First-principles data

Within DFT (r2SCAN), PSn3Zr5 (P6_3/mcm) is found to have a free-carrier plasma frequency of 2.60 eV, a root mean square (RMS) electron velocity on the Fermi surface of 3.60 ×10⁵ m/s, a λ × ρ_0 of 27.3 ×10⁻¹⁶ Ω m², a plasma frequency along the direction where it is lowest of 2.31 eV, a maximum plasma energy ħω_p of 3.10 eV and a best-axis ρλ of 19.4 ×10⁻¹⁶ Ω m².